formula & system & method & remark & result \\
\hline
TiO$_{2}$(001) (anatase, hydroxylated, terminal OH at 4.7 nm⁻²) & O atom (in C3H9O3Ti; bonded to C and Ti; one of 2 alike) of the adsorbed product of the step O-H* + Ti(OMe)4 → O-Ti(OMe)3* + MeOH, coverage = 0.78/nm2 & r²SCAN ΔSCF on r²SCAN+rVV10 geometries & not checked against measurements; the real surface's full reconstruction is left out; the product may have lower forms & core-level O 1s binding-energy shift (relative to O bonded to C and Ti in gaseous Ti(OMe)4) 0.14 eV; initial-state part of the O 1s shift (relative to O bonded to C and Ti in gaseous Ti(OMe)4) 1.40 eV; final-state (screening) part of the O 1s shift (relative to O bonded to C and Ti in gaseous Ti(OMe)4) -1.26 eV \\
In-Ga-Zn oxide (amorphous, 4:1:1 metal atomic ratio) & O atom (neighbours In at 2.09 Å (which has 4 O), In at 2.14 Å (5 O), In at 2.19 Å (5 O), In at 2.29 Å (6 O); 2.28 Å from the defect) at an O vacancy (charge +2; the missing O was bonded to 4 In; nearest metals In at 2.2 Å, In at 2.4 Å, In at 2.5 Å, In at 2.7 Å and In at 3.6 Å) & HSE06 ΔSCF on r²SCAN geometries & not checked against measurements; a learned potential made the glass; without the cell's charged background, about 0.2 eV higher per unit of positive charge & core-level O 1s binding-energy shift (relative to its element's mean in the defect-free film) 1.06 eV \\